First-principles data

Task: estimate the r2SCAN+D3(BJ) result for a neutral In-on-Sc antisite defect (site 3 of 3) in InN4Sc3 (Cmmm) (32-atom cell, from the pure elements) (remark: doubtful: it includes the strain energy of another functional's geometry).
Answer: energy of formation 4.6 eV

Q: What does r²SCAN give for a neutral Mn-on-vanadium antisite defect in Mn4Ti3V (P4/mmm) (32-atom cell, from the pure elements)?
A: The energy of formation is 1.0 eV.

Task: estimate the PET-OMAD-S (machine-learned potential) result for a neutral Zn vacancy in Au3Ba4Zn (Pmm2) (32-atom cell, from the pure elements).
Answer: energy of formation 0.3 eV

Q: What does PET-OMat-S (machine-learned potential) give for a neutral Zn vacancy (next to 2 Co) in CoZn4Zr (Pmma) (24-atom cell, from the pure elements)?
A: The energy of formation is 1.0 eV.

Q: What does MACE-MPA-0 (machine-learned potential) give for a neutral As-on-In antisite defect (site 5 of 5) in As2GaIn5P4 (P3m1) (36-atom cell, from the pure elements)?
A: The energy of formation is 1.6 eV.

Task: estimate the HSE06 result for a neutral Cs vacancy in As3CsMg2Zn2 (P-4m2) (32-atom cell, from the pure elements) (remark: doubtful: it includes the strain energy of another functional's geometry).
Answer: energy of formation 3.0 eV

Task: estimate the r²SCAN result for a neutral Al-on-Cu antisite defect (site 2 of 4) in Ag2AlCu2 (P3m1) (40-atom cell, from the pure elements).
Answer: energy of formation -0.3 eV

Q: What does HSE06 give for a neutral Mg vacancy in Bi4MgSr2Zn (C2) (32-atom cell, from the pure elements) (remark: doubtful: it includes the strain energy of another functional's geometry)?
A: The energy of formation is 1.5 eV.

Task: estimate the r2SCAN+D3(BJ) result for a neutral Te vacancy (site 4 of 6) in BiSbSc2Te6 (Cm) (30-atom cell, from the pure elements).
Answer: energy of formation 2.8 eV

Q: What does SevenNet-l3i5 (machine-learned potential) give for a neutral interstitial O atom in In6NP5 (P3m1) (36-atom cell, from the pure elements)?
A: The energy of formation is -0.8 eV.

Task: estimate the MACE-MPA-0 (machine-learned potential) result for a neutral Li vacancy in CLiNS (Pnma) (32-atom cell, from the pure elements) (remark: doubtful: it relaxed to a cell whose proportions differ from the given one's by over 8%).
Answer: energy of formation 2.7 eV

Task: estimate the PET-OMat-S (machine-learned potential) result for a neutral As-on-Fe antisite in Sr3Cu2Fe2As4 (P-3m1) (33-atom cell, from the pure elements).
Answer: energy of formation 0.3 eV

Task: estimate the HSE06 result for a neutral Sc-on-Fe antisite defect in Fe4MnSc (F-43m) (24-atom cell, from the pure elements) (remark: doubtful: it includes the strain energy of another functional's geometry).
Answer: energy of formation 1.2 eV

Task: estimate the PET-OMat-S (machine-learned potential) result for a neutral interstitial He atom in CoGa6Ni2 (P-3m1) (36-atom cell, from the pure elements) (remark: doubtful: the cell's symmetry or starting geometry may have kept it from a lower structure).
Answer: energy of formation 18.3 eV

Task: estimate the r²SCAN result for a neutral Ca vacancy in Rb2SrCaAs2 (P-4m2) (24-atom cell, from the pure elements).
Answer: energy of formation 3.9 eV

Task: estimate the MACE-MPA-0 (machine-learned potential) result for a neutral Ga vacancy (site 4 of 4) in Ga2AlP3 (Cm) (36-atom cell, from the pure elements).
Answer: energy of formation 2.6 eV

Q: What does PBEsol give for a neutral S-on-Pb antisite defect in MgPb2S3 (Immm) (30-atom cell, from the pure elements)?
A: The energy of formation is 3.1 eV.

Task: estimate the r2SCAN+SOC result for a neutral Mo vacancy in Mo3W (Pm-3n) (32-atom cell, W-rich) (remark: doubtful: it includes the strain energy of another functional's geometry).
Answer: energy of formation 3.8 eV

Task: estimate the HSE06+D3(BJ) result for a neutral Te-on-Se antisite defect (site 1 of 5) in Ga7InSe5Te3 (P3m1) (48-atom cell, from the pure elements) (remark: doubtful: it includes the strain energy of another functional's geometry).
Answer: energy of formation 0.4 eV

Task: estimate the PET-OMat-S+D3(BJ) (machine-learned potential) result for a neutral Al vacancy in AlGaS3 (Pnma) (40-atom cell, from the pure elements) (remark: doubtful: the cell, or its vacuum, may be too small for this result).
Answer: energy of formation 4.2 eV

Task: estimate the r²SCAN result for a neutral Zn-on-Mo antisite defect in MoRh2Zn (P4/mmm) (32-atom cell, from the pure elements) (remark: doubtful: it includes the strain energy of another functional's geometry).
Answer: energy of formation 0.2 eV

Task: estimate the PBEsol result for a neutral Mg vacancy (site 3 of 5) in Mg15Mn (P-6m2) (48-atom cell, Mg-rich).
Answer: energy of formation 0.9 eV

Task: estimate the PBEsol result for a neutral P vacancy in P2Rh5SnY (P4/mmm) (36-atom cell, from the pure elements).
Answer: energy of formation 3.9 eV

Task: estimate the OFR2 result for a neutral In-on-Mg antisite defect in HfInMg2 (P4/mmm) (32-atom cell, from the pure elements) (remark: doubtful: it includes the strain energy of another functional's geometry).
Answer: energy of formation -0.5 eV

Task: estimate the PBEsol result for a neutral Nb-on-Mo antisite defect (next to 8 W) in Mo3Nb2W4 (P-3m1) (36-atom cell, from the pure elements).
Answer: energy of formation -0.1 eV

Task: estimate the PBEsol result for a neutral Mg vacancy (site 1 of 2) in Mg2Cd2Zn3O7 (R3m) (42-atom cell, from the pure elements).
Answer: energy of formation 8.1 eV

Task: estimate the PBEsol result for a neutral Ni-on-Zn antisite defect in Ni9Ti2Zn (P4/mmm) (48-atom cell, from the pure elements).
Answer: energy of formation 0.9 eV

Q: What does MACE-MPA-0 (machine-learned potential) give for a neutral Co-on-Ni antisite (site 4 of 5) in Co3Ni5 (Pmm2) (32-atom cell, Co-rich)?
A: The energy of formation is 0.0 eV.

Q: What does HSE06 give for a neutral interstitial He atom in Ag2Cu (P4/mmm) (24-atom cell, Ag-rich) (remark: doubtful: it includes the strain energy of another functional's geometry)?
A: The energy of formation is 3.2 eV.

Task: estimate the r2SCAN+SOC result for a neutral La-on-Cu antisite defect in Cu4InLa (F-43m) (24-atom cell, from the pure elements).
Answer: energy of formation 2.5 eV

Q: What does r²SCAN give for a neutral As self-interstitial in Al7As4InP4 (Pm) (32-atom cell, from the pure elements)?
A: The energy of formation is 3.6 eV.

Q: What does SevenNet-0 (machine-learned potential) give for a neutral C interstitial in SrPtGa (P-6m2) (24-atom cell, from the pure elements)?
A: The energy of formation is 1.4 eV.